| Crystal | Case | Theory | Remark | Result |
|---|---|---|---|---|
| substitutional Ga on the As site near the interface of In0.5Ga0.5As grown pseudomorphically on InP(001) | In0.5Ga0.5As side of interface 1, d = 3.8 Å, NN = 2 Ga + 2 In | HSE06 | one site in one model; this method missed its lab check | isotropic part of the 69Ga hyperfine tensor at the atom with the largest spin, charge state +1 -58.6 MHz |
| nitrogen vacancy near the Al2SiO5/GaN(0001) interface | GaN side of interface 2, the N-face (000-1) of GaN facing Al2SiO5, 3.5 Å in, 4 Ga neighbours | HSE06 | one site in one model; this method missed its lab check | isotropic part of the 69Ga hyperfine tensor at the atom with the largest spin, charge state +2 338.3 MHz |